Computed values

Task: estimate the PBEsol+D3(BJ) result for calcium indium oxide (P2₁/m).
Answer: heat of formation -2.17 eV per atom

Q: What does r²SCAN+D3(BJ) give for ordered Sb₂Se₀.₅Te₂.₅ (C2/m)?
A: The heat of formation is -0.16 eV per atom.

Task: estimate the DFT (LDA) result for CaAg₂SiSSe₃ (Cm) (remark: doubtful: it includes the strain energy of another functional's geometry).
Answer: heat of formation -0.68 eV per atom

Task: estimate the DFT (PBEsol) result for LiRhPdZn (F-43m).
Answer: heat of formation -0.34 eV per atom